{"formula": "SnHgCu2S4", "sg": "I-42m", "case": "element: Cu", "xc": "r2SCAN", "r²SCAN minimum phonon wavenumber (q = 0 optical modes and cell-doubling modes) [cm-1]": 32}
{"formula": "ZnSrPH", "sg": "P4/nmm", "xc": "r2SCAN", "r²SCAN minimum phonon wavenumber (q = 0 optical modes and cell-doubling modes) [cm-1]": 50}